Calculated properties

Crystal & Symmetry & System & Theory & Remark & Result & experimental value \\
\hline
zinc-blende gallium bismuthide(110) & - & 11.2 Å thick & r2SCAN & doubtful: the gap is so narrow that the bands may be crossed or inverted & calculated minimum direct energy gap 0.131 eV & - \\
Ge$_3$C & R3m, #160 & neutral Ge vacancy (VGe) (next to 1 C), supercell of 28 atoms & PBEsol & - & N(E) within ~0.4 eV of E$_F$ 0.164 states/eV per atom & - \\
HfZrN$_2$(100) & Pmmn, #59 & 6.3 Å thick & r2SCAN & - & N(E) within ~0.2 eV of E$_F$ 0.548 states/eV per atom & - \\
Hg$_5$Se$_2$Te$_3$(11-20) & R3m, #160 & 6.9 Å thick & PBE & - & ionization potential 5.11 eV & - \\
SiC & P-6m2 & (11-20) surface, 6.2 Å film & HSE03 & - & ionization potential 5.49 eV & SiC (phase not stated): ionisation energy 6.5 eV (approximate value) \\
Au$_2$CuSn(110) & P4mm, #99 & 5.0 Å thick & PBEsol & - & mean nearest-neighbour (NN) spacing 2.716 angstrom; film thickness measured between the outermost atomic centers 2.764 angstrom; shortest interatomic distance 2.651 angstrom & - \\
rutile-type iridium oxide(110) & - & 12.6 Å thick & r2SCAN+D3(BJ) & - & N(E) within ~0.2 eV of E$_F$ 0.539 states/eV per atom & - \\
TiTaSi$_4$(001) & P2/c, #13 & 4.1 Å thick & PET-OMAD-S (machine-learned potential) & - & surface energy 2.49 J m⁻² & - \\
Hf$_3$S$_4$Se$_2$ & C2/m, #12 & two-dimensional structure, 1-layer-thick film & HSE06@PBE & - & electron affinity χ 4.70 eV & - \\
zirconium(IV) nitride & I-43d, #220 & neutral Li interstitial defect (Li$_{i}$), supercell of 28 atoms & r2SCAN & - & greatest distance moved by any host atom 0.239 angstrom & - \\
zinc sulfide & Cm, #8 & - & r2SCAN & - & unit-cell edge length a 6.597 angstrom; b 3.809 angstrom; c-axis length 15.73 angstrom & - \\
MgCo$_3$O$_4$ & C2/m, #12 & - & PBEsol & not the ground state & net magnetization 1.12 μB per atom & - \\
SnPtS$_4$ & P3m1, #156 & Ta-on-Sn substitution (TaSn) (site 1 of 2), on 1 of 6 sublattice sites & LDA & doubtful & M$_{tot}$ per cell 0.001 μB; largest atomic spin magnetic moment 0.000 μB & - \\
lithium telluride & - & (111) thin film, thickness ~11 Å, In replacing the outermost Li atoms & PW91+U & - & electron affinity χ 2.80 eV & - \\
SnGeSb$_2$Se$_2$Te$_3$(010) & Cm, #8 & 11.8 Å thick & rSCAN & doubtful: it includes the strain energy of another functional's geometry & surface energy 0.11 J m⁻² & - \\
GeSi$_5$N$_8$ & I-4, #82 & Ga-on-Si substitution (GaSi) (site 1 of 2), on 1 of 10 sublattice sites & PBE+D3(BJ) & doubtful: it includes the strain energy of another functional's geometry & substitution energy 2.65 eV & - \\
BAlP2 & R3m & (11-20) surface, 3.5 Å film & PBE & - & ionization potential 5.71 eV & - \\
InGaAlSb$_3$(100) & Imm2, #44 & 11.1 Å thick & r2SCAN & - & ionization potential 4.78 eV & - \\
GeSi$_3$O$_8$ & Cmmm, #65 & - & PBE & - & unit-cell edge length a 6.047 angstrom; b 6.099 angstrom; c-axis length 5.500 angstrom & - \\
1T-hafnium diselenide & P-3m1, #164 & two-dimensional structure, 2-layer-thick film & r2SCAN+rVV10 & - & ionization potential 5.80 eV & - \\
germanium phosphide & - & neutral Ge vacancy (VGe) (site 2 of 3) in a sheet, supercell of 36 atoms & PBE & - & geometric thickness (center to center of the outermost atoms) 4.894 angstrom; average outward displacement of the defect's nearest neighbors -0.059 angstrom; greatest distance moved by any host atom 0.329 angstrom & - \\
Ge3Si3P4As2 & Cm & sheet, 2 layers & HSE06@PBE & doubtful & ionization potential 5.22 eV & - \\
Cd3Zn2S5 & Cm & - & HSEsol & - & calculated band-gap energy 2.21 eV & - \\
HZO & Pc, #7 & neutral Hf antisite on the Zr site (HfZr), supercell of 24 atoms & HSE06@PBE & - & calculated max. energy gap near E$_F$ 6.084 eV; calculated E$_{gap}$ (HOMO-LUMO) 6.084 eV & - \\
Cu & Fm-3m & (110) surface, 10.1 Å film & PBEsol & - & surface energy 1.93 J m⁻² & Cu (Fm-3m): mean surface energy 1.67 J/m² \\
Mg3NiF8 & P2/m & O substituting for F (site 2 of 4), 12.5% O & MS2 & - & M$_{tot}$ per cell 3 μB; largest atomic spin magnetic moment 1.788 μB & - \\
Al$_5$GaSb$_6$(010) & Cm, #8 & 19.8 Å thick & r2SCAN & - & ionization potential 4.99 eV & - \\
ZrTiGe$_2$(010) & Amm2, #38 & 7.7 Å thick & PBE & - & N(E) within ~0.2 eV of E$_F$ 0.792 states/eV per atom & - \\
boron nitride & - & two-dimensional structure & PBE+D3 & - & electron affinity χ 1.25 eV & - \\
MgZnO$_2$ & P3m1, #156 & In-on-Mg substitution (InMg), biaxial ε$_∥$ = -1.5% on (0001), doping level 1/9 & r2SCAN & doubtful: it includes the strain energy of another functional's geometry & substitution energy 4.09 eV & - \\
Ba$_2$LaTaO$_6$ & R-3, #148 & Hf-on-Ta substitution (HfTa), on 1 of 4 sublattice sites & HSE06 & - & calculated max. energy gap near E$_F$ 4.396 eV; calculated E$_{gap}$ (HOMO-LUMO) 0.446 eV; M$_{tot}$ per cell 1 μB; largest atomic spin magnetic moment 0.163 μB & - \\
CaIn$_2$(11-20) & P6$_3$/mmc, #194 & 9.7 Å thick & r2SCAN & doubtful & N(E) within ~0.2 eV of E$_F$ 0.530 states/eV per atom & - \\